Simulation summary

r2SCAN run on a-InGaZnO (In:Ga:Zn = 2:1:2), O atom (bonded to 3 In and 1 Zn; 3.94 Å from the defect) at an O vacancy (charge 0; the missing O was bonded to 3 In; nearest metals In at 1.8 Å, In at 1.9 Å, In at 2.5 Å, In at 3.2 Å and Zn at 3.5 Å) (remark: such values missed their lab check; a learned potential made the glass) finished: ¹⁷O QCC (C_Q) = -2.50 MHz, EFG asymmetry parameter η = 0.31
ωB97M-V/C-PCM//B3LYP-D4 with no outer waters run on complexation of aqueous [MoO2(H3SiO4)(OH)(H2O)2] by H4SiO4 to form [MoO2(H3SiO4)2(H2O)2] with loss of H2O, ligand, in any protonation state: silicate (remark: not checked against measurements, and ωB97M-V/SMD's mean absolute error on binding constants is 8.1 log units) finished: log10(K_eq) at T = 25 °C = 1.2
CCSD(T)//ωB97X-D3(BJ) run on gas-phase dissociative electron attachment e⁻ + CH2NMe2 → MeN=CH2 + CH3⁻, parent molecule: dimethylaminomethyl radical (remark: not checked against measurements) finished: thermochemical threshold E_th(0 K) = 0.72 eV
scalar-relativistic CCSD(T) run on an isolated pair of neutral Be and Re atoms, lowest electronic state found, relative to the separate atoms (remark: not checked against measurements) finished: two-body interaction energy at 0.45 Å separation = 656.2 eV, two-body interaction energy at 0.5 Å separation = 478.8 eV, two-body interaction energy at 0.6 Å separation = 270.0 eV
r2SCAN+rVV10 run on amorphous SiO2 surface with an OH density of 4.1 nm⁻², reaction O-H* + ZnEt2 → O-ZnEt* + C2H6 (ZnEt2 = diethylzinc) at a full inhibitor layer of (dimethylamino)trimethylsilane (bound by SiMe3(NMe2) + H* → SiC3H9* + C2H7N; 2.8 per nm²), 1.45 nm² cell (remark: one patch of a glass that a learned potential made; the slab has a lower form) finished: reacting H-C distance at the transition state = 1.45 Å, reacting Zn-O distance at the transition state = 2.12 Å, reacting O-H distance at the transition state = 1.21 Å, reacting Zn-C distance at the transition state = 2.15 Å
ωB97M-V//ωB97X-D3(BJ) run on gas-phase reaction NbI5 + HCOOH → Nb(HCOO)I4 + HI finished: Eckart tunnelling factor κ at 100 °C for the highest TS = 1, Eckart tunnelling factor κ at 200 °C for the highest TS = 1, Eckart tunnelling factor κ at 300 °C for the highest TS = 1, Eckart tunnelling factor κ at 400 °C for the highest TS = 1
a mean-field microkinetic model on optB88-vdW//rev-vdW-DF2 (worse than guessing on published processes) run on Co deposition on an Co(0001) substrate by thermal ALD with sequential exposures to Co(CO)3(NO) and then CH3OH, doses: 10 Pa for 2 s then 100 Pa for 10 s, with 5 s purges (remark: this model missed its lab check; the model has no sink for the precursor's carbon, so any that stays limits growth; unlimited, CVD-like growth from an endless supply of gas, with solid CoN (which is unstable to its elements at 300 °C, and so stands for an impure film) favoured; the precursor alone deposits more if its residues can form a compound) finished: net Co deposition per ALD cycle at 400 °C = 1400 atoms/nm²
transition-state theory on r2SCAN+rVV10 run on Ru (0001), bare, (1,3-cyclohexadiene)(p-cymene)ruthenium adsorbed on a full inhibitor layer of aniline (bound by aniline → C6H6N* + ½ H2; 1.9 per nm²), 1.57 nm² cell (remark: not checked against measurements; with estimated vibrations) finished: Arrhenius parameter E_a of molecular desorption at 250 °C = 1.09 eV, lg(A/s⁻¹) for desorption of the undissociated molecule, T = 250 °C = 18.9, log10 of the molecular desorption rate constant in s⁻¹ at 150 °C = 5.9, log10 of the molecular desorption rate constant in s⁻¹ at 250 °C = 8.4, log10 of the molecular desorption rate constant in s⁻¹ at 350 °C = 10.1
RPBE//r2SCAN+rVV10 run on Si(110) with a monolayer of H (one on each outermost Si atom), etch step (*Si)(*SiH)SiCl2 + HCl(g) → (*SiH)SiCl3 + *SiH (HCl breaking the Si-Si back bond; once the site has reacted with 1 HCl), 1.25 nm² cell (remark: not checked against measurements) finished: adsorption energy E_ads before reaction (negative = exothermic) = 0.03 eV, reaction energy from separated reactants to product = -1.89 eV
PBEsol run on a 3-atom Au cluster on TiN(111), with a full layer of NH in the places of the next N, unreacted with the surface (remark: the same calculation in r2SCAN+rVV10 missed its lab check; an idealized termination) finished: energy of the heaped or upright form less the flat-lying form = 0.56 eV
rev-vdW-DF2//r2SCAN+rVV10 run on Pt(111) with 8.4×10¹⁴ F/cm² on its terrace, etch step *PtF5 + *F → PtF6(g) (the Pt is an adatom, and takes F from the terrace), 1.07 nm² cell (remark: not checked against measurements; its electronic state is in doubt) finished: activation barrier relative to the initial state = 0.97 eV, reverse reaction barrier with the products still adsorbed = 0.95 eV
r2SCAN+rVV10 run on H-containing amorphous SiOCN (11 at.% H, simulated as Si40O40N18C10H14), reaction Si-N + H2 → Si-H + H-N of one molecule with one Si-N bond, at one 1.74 Å bond picked for a low transition state, with the attacked Si bonded to 1 O, 1 N and 2 C, and the leaving N to 1 H and 2 Si at angles of 113° and 121° to the bond, at the transition state (remark: the glass is a bond-switching model; the highest of 2 saddles) finished: net atomic charge on the attacked Si (Bader) = 2.93 e, QTAIM charge of the leaving N atom = -1.81 e, partial charge (Bader) on the attacking H of the molecule = -0.55 e, partial charge (Bader) on the transferred H = 0.40 e
r2SCAN run on InGaZnO4 (R3m) with Ge on 25% of the In sites (3.1×10²¹ cm⁻³), crystal with Ga and Zn in separate layers, periodic array of neutral dopants, at the undoped r2SCAN lattice, no spin-orbit coupling (remark: not checked against measurements) finished: E_F − E_C = 2.005 eV
ωB97M-V//ωB97X-D3(BJ) run on breakup of the free negative ion Sn(SH)⁻ into SH and a singly charged tin anion (remark: not checked against measurements) finished: 0 K dissociation energy = 2.97 eV
RPBE run on Cu grain boundary diffusion along the Σ9 (221)[1-10] symmetric tilt boundary in fcc Al (remark: the same calculation in r2SCAN missed its lab check) finished: segregation energy, E_seg, with respect to the most stable bulk site in Al (negative for attraction) = -0.27 eV
rev-vdW-DF2 run on cyclo-CH2CH2CH2CH2CH2CH2CH2CH adsorbed on Rh(211) finished: shortest C–Rh bond length between adsorbate and surface = 2.07 Å, length of the longest C-C bond within the adsorbed species = 1.55 Å
r2SCAN+rVV10 run on initially bare a-HfO2 after replacement of 5.0 O/nm² with Cl (2 Cl per O replaced), 1.20 nm² cell (remark: a rebuilt layer, which a real surface needn't reach; one patch of a glass that a learned potential made) finished: avg. Bader partial charge prior to modification, surface Hf binding 1 added Cl = 2.69 e, mean net atomic charge (Bader) after modification, surface Hf with 1 added Cl neighbours = 2.67 e, mean Hf–O back-bond length before modification, for back bonds that stay intact, surface Hf bonded to 1 of the added Cl = 2.193 Å, avg. Hf-O back bond length, modified surface, intact bonds, surface Hf with 1 added Cl = 2.126 Å
B2GP-PLYP-D3(BJ)//ωB97X-D3(BJ) run on gas-phase ion-pair dissociation e⁻ + WCl4 → WCl3⁺ + Cl⁻ + e⁻ (remark: not checked against measurements; a ground state's spin is unsure) finished: thermochemical threshold E_th(0 K) = 8.54 eV
PBEsol (partly with r2SCAN force constants) + T-matrix and Boltzmann transport run on beta-silicon carbide, Zn_Si, charge -2, no free-carrier scattering, 1e20 defects/cm³ (remark: the same calculation in r2SCAN missed its lab check on dopants that give free carriers; the defect's scattering is probably a little low; may not be converged in the phonon mesh) finished: κ_ph at T = 200 K = 333 W/m-K, κ_ph at T = 400 K = 170 W/m-K, κ_ph at T = 600 K = 119 W/m-K
ωB97X-D3(BJ) run on gaseous SnF(OH)⁺, doublet, cation of: fluoro(hydroxo)tin finished: charge on the Sn atom from Hirshfeld population analysis (HPA) = 1.15 e, charge on the F atom from Hirshfeld population analysis (HPA) = -0.18 e, Hirshfeld charge on the hydroxyl group = 0.03 e, Hirshfeld spin on Sn = 0.52, Hirshfeld spin on F = 0.14, Hirshfeld spin population on the hydroxo ligand = 0.35
RPBE//r2SCAN+rVV10 run on Ta(110) with 3.3×10¹⁴ Cl/cm² on its terrace, etch step *TaCl3 + *Cl → TaCl4(g) (the Ta is an adatom, and takes Cl from the terrace), 1.23 nm² cell (remark: not checked against measurements; its electronic state is in doubt; the open-shell product is less sure) finished: energy to desorb the gaseous product = 1.95 eV
HSE06 run on an O vacancy with added H and F near the interface of amorphous HfO2 on amorphous InGaZn4O7, 0.2 Å into the amorphous HfO2 from interface 1 (remark: one site in one model) finished: net spin moment, q = 0 = 0.00 Bohr magnetons
r2SCAN-D4/SMD//B3LYP-D4 run on the aqueous cleavage of the Si-N bond of Si(NHSiH3)2F-NHSiH3 (a cluster model of silicon nitride) by H2SO4, 3 further explicit waters, etchant at 1 mol/L, its parts already together, associative path (remark: this method missed its lab check) finished: ΔG_RC relative to isolated reactants (T = 25 °C) = 12.6 kJ mol⁻¹, Gibbs free energy of the first transition state (Si-O bond formation and 2 H transfers) relative to the separated reactants at 25 °C = 26.0 kJ mol⁻¹, G_rel of the intermediate (adduct, 25 °C, separated reactants as reference) = 5.1 kJ mol⁻¹, ΔG of TS2 vs. separated reactants (Si–N cleavage, 25 °C) = 14.7 kJ mol⁻¹, product-complex free energy at 25 °C, referenced to the free reactants = -51.0 kJ mol⁻¹
ωB97M-V/SMD//B3LYP-D4 with no outer waters run on aqueous [Sr(C2H6O7P2)(H2O)5] complex, square antiprismatic, singlet, ligand bound by 1 alcohol OH and 2 phosphoryl O, protonated at coordinated alcohol O and phosphoryl O ×2; ligand, in any protonation state: 1-hydroxyethane-1,1-diphosphonate finished: HOMO energy = -9.701 eV, LUMO energy level (E_LUMO, potentially a diffuse state) = 0.393 eV, Gibbs energy of solvation in a continuum solvent = -323.1 kJ mol⁻¹, total dipole moment = 28.68 D